Calculated properties

(010) orthorhombic Sn6As2P3S surface (No. 65) by r²SCAN -> work function 4.4 eV
(101) orthorhombic La3CuGe2 surface (No. 62) by r²SCAN -> work function 2.5 eV
(001) orthorhombic NbNiB2 surface (No. 62), spin polarization neglected by r²SCAN -> work function 4.7 eV
(001) orthorhombic LaCuGe2 surface (No. 63) by r²SCAN -> work function 3.8 eV
(110) cubic UTc3C surface (No. 221) by PBEsol -> work function 4.1 eV
TiAu2Cd (Fm-3m), (110) surface by PBEsol -> work function 4.5 eV
(0001) rhombohedral tin triphosphide surface (No. 166) by r²SCAN -> work function 4.7 eV
(101) monoclinic FeNiSi2 surface (No. 4), spin polarization neglected by r²SCAN -> work function 5.2 eV
(103) tetragonal PrRh2Si2 surface (No. 139) by r²SCAN -> work function 3.9 eV
(110) cubic TaRu3C surface (No. 221) by PBEsol -> work function 4.5 eV
(101) tetragonal PrPd5Al2 surface (No. 139) by r²SCAN -> work function 4.3 eV
(013) orthorhombic ZrCuGe surface (No. 62) by r²SCAN -> work function 4.1 eV
(001) tetragonal Sn9P8S surface (No. 139) by PBEsol -> work function 4.4 eV